DFT results

| crystal | space group | case | method | relative coherence contribution to the lattice thermal conductivity at 300 K (BTE, r2SCAN, one element's mass changed) [%] | r2SCAN BTE 4ph share of heat-carrying phonon scattering at T = 300 K with mass substitution on one element [%] | phonon MFP at 50% κ_L accumulation at 300 K from the r2SCAN BTE with the atomic mass of one element modified [nm] | a-axis lattice thermal conductivity κ_lat at 300 K with mass substitution on one element (r2SCAN, phonon BTE) [W m-1 K-1] | phonon thermal conductivity along the b axis at T = 300 K from r²SCAN Boltzmann transport calculations with the mass of one atomic species modified [W m-1 K-1] | c-axis lattice thermal conductivity at 300 K from the Boltzmann transport equation in r2SCAN with the atomic mass of one element altered [W m-1 K-1] |
|---|---|---|---|---|---|---|---|---|---|
| stannite InZn2CuS4 | - | temperature: 300, mass of: S, mass: 30.0 | Boltzmann equation in r²SCAN, with S's mass set to 30 | 1.26 | 17.4 | 226.5 | 13.67 | 13.67 | 13.60 |
| SiSe | Cmc21, #36 | temperature: 300, mass of: Se, mass: 127.6 | Boltzmann equation in r²SCAN+D4, with Se's mass set to 127.6 | 0.52 | 14.4 | 20.1 | 12.50 | 0.97 | 12.47 |
| ZnInAsTe | R3m | temperature: 300, mass of: In, mass: 65.4 | Boltzmann equation in r²SCAN+rVV10, with In's mass set to 65.4 | 0.51 | 13.1 | 125.4 | 11.98 | 11.98 | 10.29 |
| MgSb2O4 | P42/mbc, #135 | temperature: 300, grain: 20, mass of: Sb, mass: 300.0 | Boltzmann equation in r²SCAN, with Sb's mass set to 300 | 6.71 | 13.0 | 33.3 | 3.15 | 3.15 | 5.71 |
| Cu2InGaTe4 | I-4 | temperature: 300, mass of: Te, mass: 79.0 | Boltzmann equation in r²SCAN+rVV10, with Te's mass set to 79 | 1.37 | 13.7 | 234.0 | 8.26 | 8.26 | 7.93 |
| CsLiCdTe2 | I-4m2 | temperature: 300, mass of: Cd, mass: 200.6 | Boltzmann equation in r²SCAN+rVV10, with Cd's mass set to 200.6 | 3.00 | 17.0 | 23.1 | 1.38 | 1.38 | 0.77 |
| Ga2Mg2S5 | P-3m1, #164 | temperature: 300, mass of: Mg, mass: 69.7 | Boltzmann equation in r²SCAN+rVV10, with Mg's mass set to 69.7 | 1.92 | 7.3 | 36.4 | 9.88 | 9.88 | 1.26 |
| LiGe3SbTe5 | R3m, #160 | temperature: 300, mass of: Li, mass: 72.6 | Boltzmann equation in r²SCAN, with Li's mass set to 72.6 | 40.45 | 28.2 | 2.2 | 0.81 | 0.81 | 0.31 |
| Zn2HgTe3 | Cc, #9 | temperature: 300, mass of: Hg, mass: 65.4 | Boltzmann equation in r²SCAN, with Hg's mass set to 65.4 | 3.64 | 26.5 | 160.4 | 4.24 | 3.98 | 4.23 |
| Al2Ge4O12 | P-1, #2 | temperature: 300, grain: 20, mass of: Al, mass: 69.7 | Boltzmann equation in r²SCAN+rVV10, with Al's mass set to 69.7 | 2.17 | 7.9 | 51.0 | 17.84 | 18.21 | 4.08 |
| ordered CuInTe0.5S1.5 | C2, #5 | temperature: 300, mass of: In, mass: 69.7 | Boltzmann equation in r²SCAN, with In's mass set to 69.7 | 1.77 | 15.9 | 153.2 | 6.30 | 5.97 | 6.07 |
| Ga5CuSe8 | P-42m, #111 | temperature: 300, mass of: Ga, mass: 114.8 | Boltzmann equation in r²SCAN, with Ga's mass set to 114.8 | 2.00 | 10.0 | 94.2 | 7.49 | 7.49 | 4.62 |
| Ga5AgTe8 | P-42m, #111 | temperature: 300, mass of: Ag, mass: 63.5 | Boltzmann equation in r²SCAN+rVV10, with Ag's mass set to 63.5 | 2.99 | 11.9 | 53.8 | 4.07 | 4.07 | 1.59 |
| ordered MgTe0.5Se0.5 | R3m, #160 | temperature: 300, mass of: Mg, mass: 112.4 | Boltzmann equation in r²SCAN+rVV10, with Mg's mass set to 112.4 | 0.79 | 14.4 | 78.2 | 7.49 | 7.49 | 6.67 |
| Mg3TeSe2 | Cc, #9 | temperature: 300, mass of: Mg, mass: 95.2 | Boltzmann equation in r²SCAN+rVV10, with Mg's mass set to 95.2 | 2.54 | 12.9 | 85.7 | 7.00 | 6.24 | 7.14 |
| GaZnAsS | R3m, #160 | temperature: 300, mass of: S, mass: 79.3 | Boltzmann equation in r²SCAN, with S's mass set to 79.3 | 0.49 | 9.4 | 105.0 | 16.76 | 16.76 | 16.09 |
| rhombohedral Al4C3 | R-3m, #166 | temperature: 300, grain: 50, mass of: C, mass: 3.0 | Boltzmann equation in r²SCAN, with C's mass set to 3 | 0.48 | 5.0 | 78.3 | 48.76 | 48.76 | 45.57 |
| MgBeSe2 | I-42d | temperature: 300, mass of: Se, mass: 16.7 | Boltzmann equation in r²SCAN+rVV10, with Se's mass set to 16.7 | 1.20 | 6.3 | 112.1 | 21.23 | 21.23 | 18.46 |
| ZrMgO3 | R-3, #148 | temperature: 300, mass of: Mg, mass: 91.2 | Boltzmann equation in r²SCAN, with Mg's mass set to 91.2 | 4.60 | 5.5 | 66.6 | 8.20 | 8.20 | 8.26 |
| MgAl2GeN4 | I-42m | temperature: 300, mass of: Al, mass: 69.7 | Boltzmann equation in r²SCAN, with Al's mass set to 69.7 | 0.10 | 1.8 | 275.9 | 100.71 | 100.71 | 100.11 |
| Cd4BeIn2Te8 | I-4m2 | temperature: 300, mass of: Cd, mass: 200.6 | Boltzmann equation in r²SCAN+rVV10, with Cd's mass set to 200.6 | 3.32 | 14.5 | 53.8 | 2.21 | 2.21 | 2.32 |
| SnCd6O8 | Fm-3m, #225 | temperature: 300, mass of: Sn, mass: 72.6 | Boltzmann equation in r²SCAN, with Sn's mass set to 72.6 | 10.38 | 10.6 | 56.9 | 4.29 | 4.29 | 4.29 |
| ordered Mg0.5Hg0.5O | R-3m, #166 | temperature: 300, mass of: Hg, mass: 24.3 | Boltzmann equation in r²SCAN, with Hg's mass set to 24.3 | 0.82 | 9.1 | 27.6 | 24.44 | 24.44 | 42.28 |
| RaSrMgP2 | Cmc21 | temperature: 300, mass of: Ra, mass: 137.3 | Boltzmann equation in r²SCAN+rVV10, with Ra's mass set to 137.3 | 4.51 | 5.1 | 27.8 | 3.60 | 1.40 | 2.47 |
| thortveitite-type Sc2Si2O7 | - | temperature: 300, mass of: Sc, mass: 175.0 | Boltzmann equation in r²SCAN, with Sc's mass set to 175 | 3.09 | 11.0 | 61.1 | 8.62 | 7.07 | 8.79 |
| ZrBa4N4 | P-1, #2 | temperature: 300, grain: 20, mass of: Ba, mass: 56.4 | Boltzmann equation in r²SCAN, with Ba's mass set to 56.4 | 42.85 | 21.3 | 5.3 | 1.38 | 1.22 | 1.35 |
| ScAl3N4 | Amm2 | temperature: 300, grain: 20, mass of: Sc, mass: 69.7 | Boltzmann equation in r²SCAN, with Sc's mass set to 69.7 | 0.00 | 2.0 | 97.0 | 106.39 | 61.66 | 62.53 |
| cubic ZnS | - | temperature: 300, grain: 20, mass of: S, mass: 79.0 | Boltzmann equation in r²SCAN, with S's mass set to 79 | 1.00 | 15.0 | 90.1 | 25.61 | 25.61 | 25.61 |
| LiNbO3-type SnZnO3 | - | temperature: 300, mass of: Zn, mass: 24.3 | Boltzmann equation in r²SCAN, with Zn's mass set to 24.3 | 4.29 | 10.6 | 56.5 | 9.27 | 9.27 | 10.46 |
| MgZrN2 | I41/amd | temperature: 300, mass of: Mg, mass: 91.2 | Boltzmann equation in r²SCAN, with Mg's mass set to 91.2 | 3.54 | 11.6 | 43.7 | 11.32 | 11.32 | 8.31 |
| Ba2In2O5 | Ima2 | temperature: 300, mass of: O, mass: 64.0 | Boltzmann equation in r²SCAN, with O's mass set to 64 | 19.89 | 10.9 | 18.3 | 1.94 | 2.10 | 2.14 |
| HgCdTe2 | P-4m2 | temperature: 300, mass of: Hg, mass: 65.4 | Boltzmann equation in r²SCAN+rVV10, with Hg's mass set to 65.4 | 7.00 | 47.0 | 15.3 | 1.31 | 1.31 | 1.44 |